DFT results

With r2SCAN with a full core hole, we obtain for an O atom (neighbours Zn at 2.02 Å (which has 4 O), In at 2.20 Å (6 O), In at 2.20 Å (5 O), In at 2.34 Å (6 O)) in indium zinc oxide (amorphous, 2 In per 1 Zn) (undefected host, quenched structure no. 6, broadening width 1 eV, energies corrected to reproduce the experimental peak in ZnO) (remark: such values missed their lab check; a learned potential made the glass) an O K-edge absorption onset at a cross section of 0.25 Mb of 531.32 eV, an absorption-weighted mean photon energy ⟨E⟩ at the O K edge from 528 to 548 eV of 538.02 eV, a photon energy of the 1st of 3 absorption maxima at the oxygen K edge of 533.9 eV, a hν at the 2nd of 3 O K-edge absorption maxima of 536.8 eV and an O K-edge XANES peak position (peak 3 of 3) of 538.8 eV.
With LAK with a full core hole on r2SCAN geometries, we obtain for an O atom (neighbours Ga at 1.88 Å (which has 4 O), In at 2.08 Å (5 O), Zn at 2.28 Å (5 O), In at 2.36 Å (6 O)) in amorphous InGaZnO4 (cooled at 270 K/ps) (defect-free, quenched sample 7, 1 eV broadening, energy scale calibrated to ZnO's measured peak) (remark: such values missed their lab check; a learned potential made the glass) an O K-edge absorption onset at a cross section of 0.25 Mb of 531.61 eV, an absorption-weighted mean photon energy ⟨E⟩ at the O K edge from 528 to 548 eV of 538.39 eV, a photon energy of the 1st of 3 absorption maxima at the oxygen K edge of 533.9 eV, a hν at the 2nd of 3 O K-edge absorption maxima of 537.0 eV and an O K-edge XANES peak position (peak 3 of 3) of 540.0 eV.
With r2SCAN with a full core hole, we obtain for an O atom (neighbours Zn at 1.93 Å (which has 5 O), In at 2.10 Å (5 O), In at 2.14 Å (6 O)) in amorphous In-Zn oxide (In:Zn = 5:1) (defect-free, quenched sample 3, 1 eV broadening, energy scale calibrated to ZnO's measured peak) (remark: such values missed their lab check; a learned potential made the glass) an O K-edge absorption onset at a cross section of 0.25 Mb of 531.11 eV, an absorption-weighted mean photon energy ⟨E⟩ at the O K edge from 528 to 548 eV of 538.61 eV, a photon energy of the 1st of 2 absorption maxima at the oxygen K edge of 535.7 eV and a hν at the 2nd of 2 O K-edge absorption maxima of 546.2 eV.
Calculations on an O atom (neighbours Ga at 1.89 Å (which has 4 O), Zn at 1.95 Å (4 O), Zn at 2.12 Å (5 O), Zn at 2.17 Å (4 O)) in amorphous indium gallium zinc oxide with an atomic ratio of In:Ga:Zn = 1:1:4 (undefected host, quenched structure no. 5, broadening width 1 eV, energies corrected to reproduce the experimental peak in ZnO) with LAK with a full core hole on r2SCAN geometries (remark: such values missed their lab check; a learned potential made the glass) yield an O K-edge absorption onset at a cross section of 0.25 Mb of 532.27 eV, an absorption-weighted mean photon energy ⟨E⟩ at the O K edge from 528 to 548 eV of 538.43 eV, a photon energy of the 1st of 2 absorption maxima at the oxygen K edge of 535.4 eV and a hν at the 2nd of 2 O K-edge absorption maxima of 536.9 eV.
With r2SCAN with a full core hole, we obtain for an O atom (neighbours Ga at 1.92 Å (which has 5 O), In at 2.04 Å (5 O), In at 2.13 Å (5 O)) in indium gallium oxide (amorphous, 2 In per 1 Ga) (undefected host, quenched structure no. 3, broadening width 1 eV, energies corrected to reproduce the experimental peak in ZnO) (remark: such values missed their lab check; a learned potential made the glass) an O K-edge absorption onset at a cross section of 0.25 Mb of 531.30 eV, an absorption-weighted mean photon energy ⟨E⟩ at the O K edge from 528 to 548 eV of 539.01 eV, a photon energy of the 1st of 5 absorption maxima at the oxygen K edge of 532.6 eV, a hν at the 2nd of 5 O K-edge absorption maxima of 534.7 eV, an O K-edge XANES peak position (peak 3 of 5) of 537.6 eV and an O K-edge XAS peak position (4th of 5 peaks) of 539.6 eV.
With LAK with a full core hole on r2SCAN geometries, we obtain for an O atom (neighbours Ga at 1.94 Å (which has 5 O), Ga at 1.95 Å (5 O), In at 2.19 Å (6 O), In at 2.41 Å (5 O)) in indium gallium oxide (amorphous, 1 In per 5 Ga) (undefected host, quenched structure no. 1, broadening width 1 eV, energies corrected to reproduce the experimental peak in ZnO) (remark: such values missed their lab check; a learned potential made the glass) an O K-edge absorption onset at a cross section of 0.25 Mb of 532.13 eV, an absorption-weighted mean photon energy ⟨E⟩ at the O K edge from 528 to 548 eV of 538.70 eV, a photon energy of the 1st of 3 absorption maxima at the oxygen K edge of 534.0 eV, a hν at the 2nd of 3 O K-edge absorption maxima of 536.8 eV and an O K-edge XANES peak position (peak 3 of 3) of 541.5 eV.
With r2SCAN with half a core hole, we obtain for an O atom (neighbours Ga at 1.82 Å (which has 4 O), Zn at 1.97 Å (4 O), Zn at 2.04 Å (4 O), Zn at 2.07 Å (4 O)) in gallium zinc oxide (amorphous, 1 Ga per 5 Zn) (undefected host, quenched structure no. 5, broadening width 1 eV, energies corrected to reproduce the experimental peak in ZnO) (remark: such values missed their lab check; a learned potential made the glass) an O K-edge absorption onset at a cross section of 0.25 Mb of 532.70 eV, an absorption-weighted mean photon energy ⟨E⟩ at the O K edge from 528 to 548 eV of 539.02 eV and a X-ray energy at which the O K-edge absorption has its only peak of 537.9 eV.
With r2SCAN with half a core hole, we obtain for an O atom (neighbours Ga at 1.82 Å (which has 4 O), In at 2.09 Å (6 O), In at 2.09 Å (5 O)) in amorphous indium gallium zinc oxide with an atomic ratio of In:Ga:Zn = 3:1:1 (undefected host, quenched structure no. 7, broadening width 1 eV, energies corrected to reproduce the experimental peak in ZnO) (remark: such values missed their lab check; a learned potential made the glass) an O K-edge absorption onset at a cross section of 0.25 Mb of 532.00 eV, an absorption-weighted mean photon energy ⟨E⟩ at the O K edge from 528 to 548 eV of 538.85 eV, a photon energy of the 1st of 2 absorption maxima at the oxygen K edge of 534.0 eV and a hν at the 2nd of 2 O K-edge absorption maxima of 539.1 eV.
With r2SCAN with half a core hole, we obtain for an O atom (neighbours Zn at 1.95 Å (which has 3 O), Zn at 1.99 Å (4 O), Ga at 2.06 Å (5 O), Zn at 2.11 Å (5 O); 2.63 Å from the defect) at an O vacancy (charge +2; the missing O was bonded to 4 Zn; nearest metals Zn at 2.2 Å, Zn at 2.6 Å, Zn at 2.8 Å, Ga at 3.1 Å and Zn at 3.3 Å) in gallium zinc oxide (amorphous, 1 Ga per 2 Zn) (1 eV line broadening, absolute energy scale set by the measured peak of ZnO) (remark: such values missed their lab check; a learned potential made the glass; includes a lasting rearrangement of the glass) an O K-edge absorption onset at a cross section of 0.25 Mb of 532.06 eV, an absorption-weighted mean photon energy ⟨E⟩ at the O K edge from 528 to 548 eV of 538.71 eV, a photon energy of the 1st of 3 absorption maxima at the oxygen K edge of 534.2 eV, a hν at the 2nd of 3 O K-edge absorption maxima of 538.4 eV and an O K-edge XANES peak position (peak 3 of 3) of 544.2 eV.
With LAK with a full core hole on r2SCAN geometries, we obtain for an O atom (neighbours Ga at 1.85 Å (which has 4 O), Ga at 1.98 Å (5 O), In at 2.13 Å (5 O); 3.13 Å from the defect) at an O vacancy (charge 0; the missing O was bonded to 4 In; nearest metals In at 1.9 Å, In at 2.1 Å, In at 2.2 Å, Ga at 3.3 Å and In at 3.6 Å) in indium gallium oxide (amorphous, 1 In per 2 Ga) (1 eV line broadening, absolute energy scale set by the measured peak of ZnO) (remark: such values missed their lab check; a learned potential made the glass) an O K-edge absorption onset at a cross section of 0.25 Mb of 531.93 eV, an absorption-weighted mean photon energy ⟨E⟩ at the O K edge from 528 to 548 eV of 538.87 eV, a photon energy of the 1st of 4 absorption maxima at the oxygen K edge of 533.3 eV, a hν at the 2nd of 4 O K-edge absorption maxima of 538.4 eV, an O K-edge XANES peak position (peak 3 of 4) of 542.6 eV and an O K-edge XAS peak position (4th of 4 peaks) of 544.4 eV.
With r2SCAN with a full core hole, we obtain for an O atom (neighbours Ga at 1.86 Å (which has 4 O), Ga at 1.88 Å (4 O), Zn at 1.90 Å (3 O); 2.85 Å from the defect) at an O vacancy (charge +2; the missing O was bonded to 1 In, 1 Ga and 2 Zn; nearest metals Ga at 2.5 Å, In at 2.6 Å, Zn at 2.6 Å, Zn at 3.4 Å and Ga at 3.5 Å) in amorphous indium gallium zinc oxide with an atomic ratio of In:Ga:Zn = 1:2:1 (1 eV line broadening, absolute energy scale set by the measured peak of ZnO) (remark: such values missed their lab check; a learned potential made the glass) an O K-edge absorption onset at a cross section of 0.25 Mb of 532.55 eV, an absorption-weighted mean photon energy ⟨E⟩ at the O K edge from 528 to 548 eV of 538.76 eV, a photon energy of the 1st of 2 absorption maxima at the oxygen K edge of 534.3 eV and a hν at the 2nd of 2 O K-edge absorption maxima of 537.5 eV.
With r2SCAN with a full core hole, we obtain for an O atom (neighbours Ga at 1.91 Å (which has 5 O), In at 2.12 Å (6 O), In at 2.22 Å (6 O), In at 2.45 Å (6 O)) in amorphous indium gallium zinc oxide with an atomic ratio of In:Ga:Zn = 3:2:1 (undefected host, quenched structure no. 7, broadening width 1 eV, energies corrected to reproduce the experimental peak in ZnO) (remark: such values missed their lab check; a learned potential made the glass) an O K-edge absorption onset at a cross section of 0.25 Mb of 531.56 eV, an absorption-weighted mean photon energy ⟨E⟩ at the O K edge from 528 to 548 eV of 538.76 eV, a photon energy of the 1st of 3 absorption maxima at the oxygen K edge of 533.1 eV, a hν at the 2nd of 3 O K-edge absorption maxima of 535.6 eV and an O K-edge XANES peak position (peak 3 of 3) of 538.0 eV.
Calculations on an O atom (neighbours Zn at 1.91 Å (which has 4 O), Zn at 2.01 Å (5 O), Zn at 2.06 Å (4 O), In at 2.12 Å (6 O)) in indium zinc oxide (amorphous, 1 In per 2 Zn) (undefected host, quenched structure no. 7, broadening width 1 eV, energies corrected to reproduce the experimental peak in ZnO) with r2SCAN with a full core hole (remark: such values missed their lab check; a learned potential made the glass) yield an O K-edge absorption onset at a cross section of 0.25 Mb of 531.90 eV, an absorption-weighted mean photon energy ⟨E⟩ at the O K edge from 528 to 548 eV of 538.85 eV, a photon energy of the 1st of 3 absorption maxima at the oxygen K edge of 533.6 eV, a hν at the 2nd of 3 O K-edge absorption maxima of 537.2 eV and an O K-edge XANES peak position (peak 3 of 3) of 546.9 eV.
Calculations on an O atom (neighbours Ga at 1.79 Å (which has 4 O), Ga at 1.88 Å (4 O), Ga at 1.91 Å (5 O)) in gallium zinc oxide (amorphous, 5 Ga per 1 Zn) (undefected host, quenched structure no. 2, broadening width 1 eV, energies corrected to reproduce the experimental peak in ZnO) with r2SCAN with half a core hole (remark: such values missed their lab check; a learned potential made the glass) yield an O K-edge absorption onset at a cross section of 0.25 Mb of 533.51 eV, an absorption-weighted mean photon energy ⟨E⟩ at the O K edge from 528 to 548 eV of 539.37 eV, a photon energy of the 1st of 2 absorption maxima at the oxygen K edge of 535.5 eV and a hν at the 2nd of 2 O K-edge absorption maxima of 539.9 eV.
With r2SCAN with half a core hole, we obtain for an O atom (neighbours Ga at 1.81 Å (which has 4 O), Ga at 1.86 Å (4 O), Zn at 1.99 Å (4 O)) in gallium zinc oxide (amorphous, 2 Ga per 1 Zn) (undefected host, quenched structure no. 6, broadening width 1 eV, energies corrected to reproduce the experimental peak in ZnO) (remark: such values missed their lab check; a learned potential made the glass) an O K-edge absorption onset at a cross section of 0.25 Mb of 532.83 eV, an absorption-weighted mean photon energy ⟨E⟩ at the O K edge from 528 to 548 eV of 539.41 eV, a photon energy of the 1st of 2 absorption maxima at the oxygen K edge of 537.8 eV and a hν at the 2nd of 2 O K-edge absorption maxima of 545.3 eV.
With r2SCAN with half a core hole, we obtain for an O atom (neighbours Ga at 1.84 Å (which has 4 O), Zn at 1.96 Å (4 O), In at 2.16 Å (5 O)) in amorphous indium gallium zinc oxide with an atomic ratio of In:Ga:Zn = 1:3:6 (undefected host, quenched structure no. 7, broadening width 1 eV, energies corrected to reproduce the experimental peak in ZnO) (remark: such values missed their lab check; a learned potential made the glass) an O K-edge absorption onset at a cross section of 0.25 Mb of 531.95 eV, an absorption-weighted mean photon energy ⟨E⟩ at the O K edge from 528 to 548 eV of 538.55 eV, a photon energy of the 1st of 2 absorption maxima at the oxygen K edge of 534.5 eV and a hν at the 2nd of 2 O K-edge absorption maxima of 536.9 eV.
Calculations on an O atom (neighbours Zn at 1.94 Å (which has 3 O), Zn at 1.97 Å (3 O), Zn at 2.01 Å (4 O), Zn at 2.06 Å (4 O); 3.24 Å from the defect) at an O vacancy (charge 0; the missing O was bonded to 2 In and 2 Zn; nearest metals In at 1.3 Å, Zn at 2.1 Å, In at 2.4 Å, Zn at 3.1 Å and Zn at 3.1 Å) in amorphous indium gallium zinc oxide with an atomic ratio of In:Ga:Zn = 2:1:3 (1 eV line broadening, absolute energy scale set by the measured peak of ZnO) with LAK with a full core hole on r2SCAN geometries (remark: such values missed their lab check; a learned potential made the glass) yield an O K-edge absorption onset at a cross section of 0.25 Mb of 531.83 eV, an absorption-weighted mean photon energy ⟨E⟩ at the O K edge from 528 to 548 eV of 538.28 eV, a photon energy of the 1st of 4 absorption maxima at the oxygen K edge of 533.1 eV, a hν at the 2nd of 4 O K-edge absorption maxima of 535.1 eV, an O K-edge XANES peak position (peak 3 of 4) of 537.0 eV and an O K-edge XAS peak position (4th of 4 peaks) of 541.9 eV.
Calculations on an O atom (neighbours Ga at 1.82 Å (which has 4 O), Ga at 1.94 Å (3 O), Ga at 1.96 Å (5 O); 2.8 Å from the defect) at an O vacancy (charge 0; the missing O was bonded to 3 Ga; nearest metals Ga at 1.5 Å, Ga at 1.7 Å, Ga at 2.7 Å, Zn at 3.1 Å and Zn at 3.2 Å) in amorphous Ga-Zn oxide (Ga:Zn = 1:1) (1 eV broadening, energy scale calibrated to ZnO's measured peak) with r2SCAN with a full core hole (remark: such values missed their lab check; a learned potential made the glass) yield an O K-edge absorption onset at a cross section of 0.25 Mb of 532.57 eV, an absorption-weighted mean photon energy ⟨E⟩ at the O K edge from 528 to 548 eV of 538.76 eV, a photon energy of the 1st of 3 absorption maxima at the oxygen K edge of 535.7 eV, a hν at the 2nd of 3 O K-edge absorption maxima of 540.2 eV and an O K-edge XANES peak position (peak 3 of 3) of 547.2 eV.
Calculations on an O atom (neighbours Ga at 1.79 Å (which has 4 O), Ga at 1.86 Å (5 O), Ga at 1.95 Å (5 O)) in amorphous Ga2O3 (undefected host, quenched structure no. 8, broadening width 1 eV, energies corrected to reproduce the experimental peak in ZnO) with r2SCAN with a full core hole (remark: such values missed their lab check; a learned potential made the glass) yield an O K-edge absorption onset at a cross section of 0.25 Mb of 532.95 eV, an absorption-weighted mean photon energy ⟨E⟩ at the O K edge from 528 to 548 eV of 539.03 eV, a photon energy of the 1st of 3 absorption maxima at the oxygen K edge of 534.5 eV, a hν at the 2nd of 3 O K-edge absorption maxima of 536.4 eV and an O K-edge XANES peak position (peak 3 of 3) of 546.6 eV.
Calculations on an O atom (neighbours Ga at 1.92 Å (which has 4 O), In at 2.11 Å (5 O), In at 2.17 Å (5 O), In at 2.27 Å (6 O)) in amorphous In-Ga-Zn oxide (In:Ga:Zn = 2:1:1) (defect-free, quenched sample 5, 1 eV broadening, energy scale calibrated to ZnO's measured peak) with r2SCAN with a full core hole (remark: such values missed their lab check; a learned potential made the glass) yield an O K-edge absorption onset at a cross section of 0.25 Mb of 532.02 eV, an absorption-weighted mean photon energy ⟨E⟩ at the O K edge from 528 to 548 eV of 538.46 eV, a photon energy of the 1st of 2 absorption maxima at the oxygen K edge of 533.8 eV and a hν at the 2nd of 2 O K-edge absorption maxima of 538.7 eV.
With r2SCAN with half a core hole, we obtain for an O atom (neighbours Zn at 1.96 Å (which has 5 O), In at 2.09 Å (5 O), In at 2.14 Å (5 O), In at 2.40 Å (6 O)) in amorphous indium gallium zinc oxide with an atomic ratio of In:Ga:Zn = 5:1:6 (1 eV broadening applied, energies calibrated with the experimental ZnO peak, for defect-free quenched realization 7 after reorganising to a lower-energy structure) (remark: such values missed their lab check; a learned potential made the glass) an O K-edge absorption onset at a cross section of 0.25 Mb of 531.05 eV, an absorption-weighted mean photon energy ⟨E⟩ at the O K edge from 528 to 548 eV of 538.70 eV, a photon energy of the 1st of 6 absorption maxima at the oxygen K edge of 532.8 eV, a hν at the 2nd of 6 O K-edge absorption maxima of 534.8 eV, an O K-edge XANES peak position (peak 3 of 6) of 538.1 eV and an O K-edge XAS peak position (4th of 6 peaks) of 540.4 eV.
Calculations on an O atom (neighbours Ga at 1.84 Å (which has 4 O), Ga at 1.89 Å (4 O), Ga at 1.90 Å (4 O)) in amorphous indium gallium zinc oxide with an atomic ratio of In:Ga:Zn = 1:4:1 (undefected host, quenched structure no. 8, broadening width 1 eV, energies corrected to reproduce the experimental peak in ZnO) with LAK with a full core hole on r2SCAN geometries (remark: such values missed their lab check; a learned potential made the glass) yield an O K-edge absorption onset at a cross section of 0.25 Mb of 533.14 eV, an absorption-weighted mean photon energy ⟨E⟩ at the O K edge from 528 to 548 eV of 538.67 eV, a photon energy of the 1st of 2 absorption maxima at the oxygen K edge of 534.8 eV and a hν at the 2nd of 2 O K-edge absorption maxima of 538.1 eV.
Calculations on an O atom (neighbours Ga at 1.81 Å (which has 4 O), In at 2.10 Å (5 O), In at 2.16 Å (6 O)) in amorphous indium gallium zinc oxide with an atomic ratio of In:Ga:Zn = 5:1:3 (undefected host, quenched structure no. 5, broadening width 1 eV, energies corrected to reproduce the experimental peak in ZnO) with r2SCAN with a full core hole (remark: such values missed their lab check; a learned potential made the glass) yield an O K-edge absorption onset at a cross section of 0.25 Mb of 531.91 eV, an absorption-weighted mean photon energy ⟨E⟩ at the O K edge from 528 to 548 eV of 538.68 eV, a photon energy of the 1st of 3 absorption maxima at the oxygen K edge of 533.7 eV, a hν at the 2nd of 3 O K-edge absorption maxima of 537.8 eV and an O K-edge XANES peak position (peak 3 of 3) of 545.6 eV.
Calculations on an O atom (neighbours Ga at 1.87 Å (which has 4 O), Zn at 1.89 Å (4 O), In at 2.15 Å (6 O), In at 2.20 Å (6 O); 3.97 Å from the defect) at an O vacancy (charge 0; the missing O was bonded to 1 In and 2 Ga; nearest metals In at 1.3 Å, Ga at 1.8 Å, Ga at 2.4 Å, In at 3.3 Å and Zn at 3.5 Å) in amorphous indium gallium zinc oxide with an atomic ratio of In:Ga:Zn = 2:3:1 (1 eV line broadening, absolute energy scale set by the measured peak of ZnO) with r2SCAN with a full core hole (remark: such values missed their lab check; a learned potential made the glass) yield an O K-edge absorption onset at a cross section of 0.25 Mb of 532.79 eV, an absorption-weighted mean photon energy ⟨E⟩ at the O K edge from 528 to 548 eV of 538.96 eV, a photon energy of the 1st of 3 absorption maxima at the oxygen K edge of 534.8 eV, a hν at the 2nd of 3 O K-edge absorption maxima of 536.5 eV and an O K-edge XANES peak position (peak 3 of 3) of 539.6 eV.